Relaxed structures from a DFT study of the reaction CH3(g) + H* → CH4(g) (abstraction by a radical) at a surface C atom on H-covered diamond(110)

They can include metastable forms and reference structures, such as a clean host or a free molecule. Learned potentials proposed many of the starting structures, and made any amorphous part.

A slab (C96H48), relaxed in r2SCAN+rVV10 with the first 48 atoms held:
144
Lattice="10.0618 0 0 0 10.6722 0 0 0 20" pbc="T T F"
H 0 0.266 6
H 2.515 0.266 6
H 5.031 0.266 6
H 7.546 0.266 6
H 1.258 2.402 6
H 3.773 2.402 6
H 6.289 2.402 6
H 8.804 2.402 6
H 0 3.823 6
H 2.515 3.823 6
H 5.031 3.823 6
H 7.546 3.823 6
H 1.258 5.96 6
H 3.773 5.96 6
H 6.289 5.96 6
H 8.804 5.96 6
H 0 7.381 6
H 2.515 7.381 6
H 5.031 7.381 6
H 7.546 7.381 6
H 1.258 9.517 6
H 3.773 9.517 6
H 6.289 9.517 6
H 8.804 9.517 6
C 0 0.889 6.882
C 2.515 0.889 6.882
C 5.031 0.889 6.882
C 7.546 0.889 6.882
C 1.258 1.779 6.882
C 3.773 1.779 6.882
C 6.289 1.779 6.882
C 8.804 1.779 6.882
C 0 4.447 6.882
C 2.515 4.447 6.882
C 5.031 4.447 6.882
C 7.546 4.447 6.882
C 1.258 5.336 6.882
C 3.773 5.336 6.882
C 6.289 5.336 6.882
C 8.804 5.336 6.882
C 0 8.004 6.882
C 2.515 8.004 6.882
C 5.031 8.004 6.882
C 7.546 8.004 6.882
C 1.258 8.893 6.882
C 3.773 8.893 6.882
C 6.289 8.893 6.882
C 8.804 8.893 6.882
C 1.258 2.669 8.125
C 3.773 2.669 8.125
C 6.289 2.669 8.125
C 8.804 2.669 8.125
C 0 3.556 8.125
C 2.515 3.556 8.125
C 5.031 3.556 8.125
C 7.546 3.556 8.125
C 1.258 6.227 8.125
C 3.773 6.227 8.125
C 6.289 6.227 8.125
C 8.804 6.227 8.125
C 0 7.114 8.125
C 2.515 7.114 8.125
C 5.031 7.113 8.125
C 7.546 7.114 8.125
C 1.258 9.784 8.125
C 3.773 9.784 8.125
C 6.289 9.784 8.125
C 8.804 9.784 8.125
C 0 10.671 8.125
C 2.515 10.671 8.125
C 5.031 10.671 8.125
C 7.546 10.671 8.125
C 0 0.892 9.386
C 2.515 0.892 9.386
C 5.031 0.892 9.387
C 7.546 0.892 9.386
C 1.258 1.776 9.387
C 3.773 1.776 9.386
C 6.289 1.776 9.386
C 8.804 1.776 9.386
C 0 4.449 9.387
C 2.516 4.45 9.387
C 5.031 4.45 9.386
C 7.546 4.45 9.386
C 1.258 5.333 9.386
C 3.773 5.333 9.386
C 6.289 5.333 9.386
C 8.804 5.333 9.386
C 0 8.007 9.386
C 2.515 8.007 9.386
C 5.031 8.007 9.386
C 7.546 8.007 9.386
C 1.258 8.891 9.386
C 3.773 8.891 9.386
C 6.289 8.891 9.386
C 8.804 8.891 9.386
C 1.258 2.686 10.618
C 3.773 2.686 10.617
C 6.289 2.686 10.617
C 8.804 2.686 10.617
C 0 3.539 10.617
C 2.515 3.539 10.618
C 5.031 3.539 10.617
C 7.546 3.539 10.617
C 1.258 6.244 10.618
C 3.773 6.244 10.617
C 6.289 6.244 10.617
C 8.804 6.243 10.617
C 0 7.097 10.617
C 2.515 7.097 10.617
C 5.031 7.097 10.618
C 7.546 7.097 10.617
C 1.258 9.801 10.617
C 3.773 9.801 10.617
C 6.289 9.801 10.617
C 8.804 9.801 10.617
C 0 10.654 10.618
C 2.516 10.654 10.617
C 5.031 10.654 10.617
C 7.546 10.654 10.617
H 0 0.579 11.533
H 2.516 0.578 11.533
H 5.031 0.579 11.533
H 7.546 0.579 11.533
H 1.258 2.089 11.533
H 3.773 2.089 11.533
H 6.289 2.09 11.533
H 8.804 2.089 11.533
H 0 4.136 11.533
H 2.515 4.136 11.533
H 5.031 4.136 11.533
H 7.546 4.136 11.533
H 1.258 5.647 11.533
H 3.773 5.647 11.533
H 6.289 5.647 11.533
H 8.804 5.647 11.533
H 0 7.693 11.533
H 2.515 7.693 11.533
H 5.031 7.693 11.533
H 7.546 7.693 11.533
H 1.258 9.204 11.533
H 3.773 9.204 11.533
H 6.289 9.204 11.533
H 8.804 9.204 11.533

A slab (C96H47, net moment 1 μB), relaxed in r2SCAN+rVV10 with the first 48 atoms held:
143
Lattice="10.0618 0 0 0 10.6722 0 0 0 20" pbc="T T F"
H 0 0.266 6
H 2.515 0.266 6
H 5.031 0.266 6
H 7.546 0.266 6
H 1.258 2.402 6
H 3.773 2.402 6
H 6.289 2.402 6
H 8.804 2.402 6
H 0 3.823 6
H 2.515 3.823 6
H 5.031 3.823 6
H 7.546 3.823 6
H 1.258 5.96 6
H 3.773 5.96 6
H 6.289 5.96 6
H 8.804 5.96 6
H 0 7.381 6
H 2.515 7.381 6
H 5.031 7.381 6
H 7.546 7.381 6
H 1.258 9.517 6
H 3.773 9.517 6
H 6.289 9.517 6
H 8.804 9.517 6
C 0 0.889 6.882
C 2.515 0.889 6.882
C 5.031 0.889 6.882
C 7.546 0.889 6.882
C 1.258 1.779 6.882
C 3.773 1.779 6.882
C 6.289 1.779 6.882
C 8.804 1.779 6.882
C 0 4.447 6.882
C 2.515 4.447 6.882
C 5.031 4.447 6.882
C 7.546 4.447 6.882
C 1.258 5.336 6.882
C 3.773 5.336 6.882
C 6.289 5.336 6.882
C 8.804 5.336 6.882
C 0 8.004 6.882
C 2.515 8.004 6.882
C 5.031 8.004 6.882
C 7.546 8.004 6.882
C 1.258 8.893 6.882
C 3.773 8.893 6.882
C 6.289 8.893 6.882
C 8.804 8.893 6.882
C 1.258 2.669 8.126
C 3.773 2.67 8.126
C 6.289 2.67 8.126
C 8.804 2.669 8.126
C 0 3.556 8.125
C 2.515 3.556 8.126
C 5.031 3.554 8.115
C 7.547 3.556 8.126
C 1.257 6.227 8.125
C 3.773 6.227 8.124
C 6.289 6.227 8.124
C 8.804 6.227 8.125
C 0 7.114 8.126
C 2.515 7.114 8.126
C 5.031 7.114 8.125
C 7.546 7.114 8.126
C 1.258 9.783 8.127
C 3.773 9.784 8.127
C 6.289 9.784 8.127
C 8.804 9.783 8.127
C 0 10.671 8.127
C 2.516 10.671 8.126
C 5.031 10.671 8.126
C 7.546 10.671 8.126
C 0 0.892 9.388
C 2.515 0.893 9.389
C 5.031 0.894 9.39
C 7.547 0.893 9.389
C 1.258 1.777 9.388
C 3.772 1.775 9.387
C 6.29 1.775 9.387
C 8.804 1.777 9.388
C 0 4.449 9.386
C 2.515 4.451 9.385
C 5.031 4.457 9.383
C 7.547 4.451 9.385
C 1.257 5.334 9.386
C 3.772 5.335 9.382
C 6.29 5.335 9.382
C 8.805 5.334 9.386
C 0 8.007 9.388
C 2.517 8.004 9.39
C 5.031 8.005 9.388
C 7.545 8.004 9.39
C 1.259 8.889 9.389
C 3.773 8.889 9.389
C 6.288 8.889 9.389
C 8.803 8.889 9.389
C 5.031 3.508 10.532
C 1.259 2.687 10.618
C 3.78 2.709 10.633
C 6.281 2.709 10.633
C 8.803 2.687 10.618
C 0 3.539 10.618
C 2.513 3.548 10.621
C 7.549 3.548 10.621
C 1.257 6.242 10.619
C 3.777 6.234 10.617
C 6.284 6.234 10.617
C 8.805 6.242 10.619
C 0 7.096 10.618
C 2.519 7.089 10.623
C 5.031 7.09 10.617
C 7.543 7.089 10.623
C 1.258 9.801 10.62
C 3.774 9.801 10.619
C 6.288 9.801 10.619
C 8.804 9.801 10.62
C 0 10.654 10.619
C 2.516 10.655 10.62
C 5.031 10.654 10.62
C 7.546 10.655 10.62
H 0 0.579 11.535
H 2.518 0.581 11.534
H 5.031 0.579 11.535
H 7.544 0.581 11.534
H 1.26 2.091 11.534
H 3.798 2.111 11.548
H 6.264 2.111 11.548
H 8.802 2.091 11.534
H 0 4.136 11.533
H 2.504 4.148 11.532
H 7.558 4.148 11.532
H 1.253 5.644 11.533
H 3.805 5.609 11.518
H 6.257 5.61 11.518
H 8.809 5.644 11.533
H 0 7.693 11.534
H 2.52 7.685 11.539
H 5.031 7.685 11.535
H 7.541 7.685 11.539
H 1.259 9.204 11.535
H 3.774 9.204 11.535
H 6.288 9.204 11.535
H 8.803 9.204 11.535
